Computed values

rev-vdW-DF2//r2SCAN+rVV10 run on Si(100)-(2×1), with one H on each dimer atom, reaction Si-H* + SiH3(NSi2H6) → Si-SiH3* + disilazane, 1.18 nm² cell (remark: not checked against measurements) finished: ΔE, separated reactants → adsorbed products = -0.09 eV, reaction energy including product desorption, relative to the separated reactants = 0.18 eV, by-product desorption energy = 0.27 eV
optB88-vdW//rev-vdW-DF2 run on reaction MoCp(NO)* → Mo(Cp)* + NO* on Mo(321) (remark: this method puts whole depositions too far uphill) finished: reaction energy with each species adsorbed separately = 0.15 eV
HSE06-D3(BJ)//r2SCAN+rVV10 run on amorphous SiO2 surface bearing 4.1 OH groups per nm², reaction O-H* + Hf(NMe2)4 → O-Hf(NMe2)3* + HNMe2 (Hf(NMe2)4 = tetrakis(dimethylamido)hafnium) at a full inhibitor layer of (3-aminopropyl)triethoxysilane (bound by APTES + H* → SiC7H18NO2* + C2H6O; 1.4 per nm²), less one molecule per cell,, 1.45 nm² cell (remark: not checked against measurements; one patch of a glass that a learned potential made; the slab has a lower form) finished: ΔE, separated reactants → adsorbed products = -2.21 eV, reaction energy including product desorption, relative to the separated reactants = -1.89 eV
RPBE//rev-vdW-DF2 run on the reaction PtF3* → PtF2* + F* on Si-terminated PtSi(011) (axes b < a < c) (remark: this method puts whole depositions too far uphill) finished: reaction energy with each species adsorbed separately = -1.26 eV
optB88-vdW//rev-vdW-DF2 run on Si2H6_ads → 2 SiH3_ads on Ir(111) (initial acac coverage 1.9 nm⁻²), 1.61 nm² cell, acac: acetylacetonate (remark: not checked against measurements; an adsorbed state may be short-lived; only a state on top of the layer, and a chemisorbed one may have been missed; it may split as it lands; a bond is so stretched that an adsorbate may be little more than its pieces) finished: reaction energy with each species adsorbed separately = -3.54 eV
r2SCAN+rVV10//rev-vdW-DF2 run on HCN* → CN* + H* on Rh(211) (remark: not checked against measurements; the slab's lower magnetic state isn't used) finished: reaction energy with each species adsorbed separately = -0.43 eV
RPBE//rev-vdW-DF2 run on the reaction CCHNC* → CHC* + CN* on Co/Si-terminated CoSi(100) (remark: not checked against measurements) finished: reaction energy with each species adsorbed separately = 0.13 eV
HSE06-D3(BJ)//r2SCAN+rVV10 run on β-Si3N4(0001) with 6.0 NH2 and 6.0 NH per nm², etch step (*N)2(*NH)SiF + ClF3(g) → (*N)2SiF2 + *NH(ClF2) (ClF3 breaking the Si-N back bond (to *NH)), 1.50 nm² cell (remark: not checked against measurements) finished: ΔE from the separated reactants to the product = 1.63 eV
r2SCAN+rVV10//rev-vdW-DF2 run on CH2CHCHCH2O* → CH2CHCHCH2* + O* on Ru(10-15) (remark: not checked against measurements) finished: reaction energy with each species adsorbed separately = -1.34 eV
HSE06-D3(BJ)//r2SCAN+rVV10 run on biaxially strained (+1.5%) clean Si(001)-(2×1), reaction Sb (second layer) + Si (top layer) → Sb (top layer) + Si (second layer) (direct exchange between the top two layers; the two bonded atoms swap places directly, with no adatom or vacancy to help), 2.44 nm² cell (remark: not checked against measurements; a bare dimer is flat rather than buckled in some state; its electronic state is in doubt; on this stretched face a flat dimer may be lower) finished: net energy change on reaction, ΔE = -0.96 eV
RPBE//rev-vdW-DF2 run on fragmentation of adsorbed Al(C2H5)Br2 into AlBr2 and C2H5 adspecies on Al-terminated Al3Ta(110) (remark: this method puts whole depositions too far uphill) finished: reaction energy with each species adsorbed separately = 0.44 eV
r2SCAN+rVV10//rev-vdW-DF2 run on SiCl2I* dissociation into SiClI* and Cl* on the Si-terminated C49-TiSi2(021) surface (a < c < b) (remark: not checked against measurements; the surface itself rearranges; a bond is so stretched that an adsorbate may be little more than its pieces) finished: reaction energy with each species adsorbed separately = -0.67 eV
r2SCAN+rVV10 run on amorphous TiO2 surface bearing 4.1 OH groups per nm², reaction O-H* + MoO2Cl2 → O-MoO2Cl* + HCl at a full inhibitor layer of 3-hexyne (bound by hexyne + H* → C6H11*; 2.7 per nm²), 1.46 nm² cell (remark: not checked against measurements; one patch of a glass that a learned potential made; the separated products may be too high) finished: reaction energy including product desorption, relative to the separated reactants = 0.04 eV
rev-vdW-DF2//r2SCAN+rVV10 run on bare Cu(111), reaction PhCOOH → C7H5O2* + H* (by O-H scission; PhCOOH = benzoic acid), 0.88 nm² cell (remark: not checked against measurements) finished: annealed-surface reaction energy, separated reactants to adsorbed products = -0.79 eV
ωB97M-V//r2SCAN+rVV10 run on amorphous HfO2 with 6.7 OH per nm², reaction [C4H9S]* + Hf(MeCp)2Me2 → Me* + [C4H9S]Hf(MeCp)2Me (Hf(MeCp)2Me2 = dimethylbis(methylcyclopentadienyl)hafnium) at a full inhibitor layer of butanethiol (bound by BuSH + OH* → C4H9S* + H2O; 3.3 per nm²), 1.19 nm² cell (remark: not checked against measurements; in the adsorbed product the ligand only bridges to the surface; one patch of a glass that a learned potential made) finished: ΔE, separated reactants → adsorbed products = 0.18 eV
r2SCAN+rVV10 run on clean TiN(100), reaction [CH3O]* + RuCp2 → C5H5* + [CH3O]Ru(C5H5)* (RuCp2 = bis(cyclopentadienyl)ruthenium) at a full inhibitor layer of trimethoxy(propyl)silane (bound by Si(nPr)(OMe)3 → SiC5H13O2* + CH3O*; 1.7 per nm²), less one molecule per cell,, 1.78 nm² cell (remark: not checked against measurements) finished: ΔE, separated reactants → adsorbed products = 0.69 eV, reaction energy including product desorption, relative to the separated reactants = 2.66 eV
rev-vdW-DF2//r2SCAN+rVV10 run on 4H-SiC(000-1) with single-bilayer steps and hydrogen passivation everywhere but the reaction site, reaction BH3(g) → BH2* + H* (dissociative adsorption; BH2 goes to the C atom and H to the Si atom) at an atom of a step's edge and the lower terrace's nearest (bare Si and bare C), 2.62 nm² cell (remark: not checked against measurements) finished: ΔE_rxn from the separated reactants to the product = -3.74 eV
optB88-vdW//r2SCAN+rVV10 run on amorphous Al2O3 surface bearing 7.2 OH groups per nm², reaction C2H3O2* + H2O → AcOH + OH* at a full inhibitor layer of acetic acid (bound by AcOH + OH* → C2H3O2* + H2O; 5.4 per nm²), 1.11 nm² cell (remark: r2SCAN+rVV10 missed its lab check on layers' densities and losses; one patch of a glass that a learned potential made; the slab has a lower form) finished: ΔE, separated reactants → adsorbed products = 0.38 eV, reaction energy including product desorption, relative to the separated reactants = 1.13 eV, by-product desorption energy = 0.74 eV
r2SCAN+rVV10//rev-vdW-DF2 run on the reaction Al(CH3CH(CH3)O)Cl* → AlCl* + CH3CH(CH3)O* on Al-terminated γ-TiAl(110) (remark: this method puts whole depositions too far uphill; the slab's lower magnetic state isn't used) finished: reaction energy with each species adsorbed separately = 0.42 eV
RPBE//r2SCAN+rVV10 run on clean ZrN(100), etch step CCl4(g) → CCl3 (on 2 Zr) + Cl (on 1 Zr), where the CCl3 is held only through its Cl, with no bond from its C to the surface (CCl4 breaking its C-Cl bond), 1.36 nm² cell (remark: not checked against measurements; a far lower form of the product probably exists; its electronic state is in doubt) finished: ΔE from the separated reactants to the product = -3.02 eV
RPBE//rev-vdW-DF2 run on the reaction HI* → H* + I* on Si-terminated NbSi2(10-12) (remark: not checked against measurements) finished: reaction energy with each species adsorbed separately = -1.63 eV
rev-vdW-DF2 run on the reaction SiBrCl* → SiCl* + Br* on Si-terminated TiSi(210) (axes b < c < a) (remark: not checked against measurements) finished: reaction energy with each species adsorbed separately = 0.03 eV
r2SCAN+rVV10//rev-vdW-DF2 run on fragmentation of adsorbed Ni(PF3)4 into Ni(PF3)3 and PF3 adspecies on Si-terminated NiSi2(111) (remark: this method puts whole depositions too far uphill) finished: reaction energy with each species adsorbed separately = 0.00 eV
rev-vdW-DF2//r2SCAN+rVV10 run on bare NiSi(010) surface, indexed in Pnma with b as the shortest axis, reaction H2 → H* + H*, 1.13 nm² cell (remark: not checked against measurements; the slab has a lower form) finished: ΔE, separated reactants → adsorbed products = 0.03 eV
HSE06-D3(BJ)//r2SCAN+rVV10 run on hydroxylated monoclinic ZrO2(001) surface with a bridging OH density of 7.5 nm⁻², reaction O-H* + O-Hf(NEtMe)3* → (O)2Hf(NEtMe)2* + HNEtMe (later ligand exchange; following O-H* + Hf(NEtMe)4 → O-Hf(NEtMe)3* + HNEtMe; the grafted Hf is bonded to two O and one OH of the surface), 1.07 nm² cell (remark: not checked against measurements) finished: overall reaction energy, products separated = 0.39 eV, reaction energy to infinitely separated products (best site among those sampled) = 0.31 eV, reaction energy ΔE before by-product desorption, products adsorbed = -0.93 eV, product desorption energy = 1.32 eV
r2SCAN+rVV10//rev-vdW-DF2 run on the reaction Al(CH3)* + H* → Al* + CH4* on Al/Sc-terminated Al3Sc(111) (remark: this method puts whole depositions too far uphill) finished: reaction energy with each species adsorbed separately = 0.31 eV
r2SCAN+rVV10//rev-vdW-DF2 run on reaction CO* → C* + O* on Si-terminated hexagonal MoSi2(10-11) (remark: not checked against measurements) finished: reaction energy with each species adsorbed separately = -1.03 eV
RPBE//rev-vdW-DF2 run on reaction Mo(N(CH3)2)(NH)* → Mo(N(CH3)2)* + NH* on Mo/N-terminated β-Mo2N(001) (remark: this method puts whole depositions too far uphill) finished: reaction energy with each species adsorbed separately = 0.81 eV